compound & symmetry & system & functional & remark & result \\
\hline
trigonal Ga$_{6}$P$_{2}$AsSb$_{3}$ & P3m1 & - & r2SCAN0 & doubtful & calculated lowest direct bandgap 0.575 eV \\
cubic TiAl$_{7}$ & Fm$\bar{3}$m & - & HSE & - & calculated E$_{gap}$ 0.00 eV \\
Rb2GeH5F & I4mm & - & SCAN & - & average electron effective mass 0.53 m_0 \\
triclinic Na$_{4}$In$_{4}$As$_{3}$P & P1 & - & r²SCAN & - & average volume per atom 26.5 Å^3/atom \\
cubic NaLaRuH$_{6}$ & F$\bar{4}$3m & - & r²SCAN & - & reciprocal of the direction-averaged inverse hole effective mass 3.125 m_0 \\
InBi4Se7 & P-3m1 & -1% biaxial strain in the (0001) plane & r2SCAN+rVV10 & - & strain energy 0.944 meV per atom; mean in-plane normal stress in the tension-positive convention -0.622 GPa \\
tetragonal MnFeIr$_{2}$Co$_{2}$In$_{2}$ & P$\bar{4}$m2 & P$\bar{4}$m2 chemical order, 33% hetero-pairs & r²SCAN & - & magnetic moment per atom 1.26 μB per atom \\
WTi2S2Se4 & P3m1 & -3% biaxial strain in the (0001) plane, other dimensions held & r2SCAN+D3(BJ) & - & strain energy 27.65 meV per atom; mean in-plane normal stress in the tension-positive convention -7.215 GPa \\
monoclinic HfCr$_{3}$C$_{2}$N$_{2}$ & C2/m & - & r²SCAN & - & average distance from the Cr site to its 6 nearest neighbors 2.084 Å \\
tetragonal MgVF$_{6}$ & P4/mmm & P4/mmm chemical order, 33% hetero-pairs & HSE & - & magnetic moment per atom 0.13 μB per atom \\
trigonal PS$_{2}$ & P$\bar{3}$m1 & lattice parameters set to AsS$_{2}$ values & LDA & - & K$_{0}$ 33 GPa \\
Zn4SeSTe2 & Fmm2 & - & PET-OMat-S (machine-learned potential) & - & average volume per atom 25.6 Å^3/atom \\
trigonal SrInVF$_{6}$ & P312 & - & GGA-PBEsol & - & highest spin moment of any atom 1.849 μ_B \\
Pb4S2SeTe & R3m & R3m order with 10% unlike pairs & GGA-PBEsol & - & energy relative to the R$\bar{3}$m ordering with 40% unlike pairs 0.930 meV per atom \\
C12H9NOS2 & P21/c & at 1 GPa & r2SCAN+D3(BJ) & - & distance from H to its farthest first-shell neighbor 1.090 Å; dilatation ΔV/V -6.649 % \\
tetragonal ZrIr$_{6}$Al & P4/mmm & ε_[001] = +1%, uniaxial & r²SCAN & - & cell length a 3.905 Å; c 7.775 Å; ρ 17.81 g/cm³; ⟨d$_{NN}$⟩ 2.715 Å; minimum distance from Ir to its nearest neighbors 2.700 Å; distance from Ir to its farthest first-shell neighbor 2.812 Å \\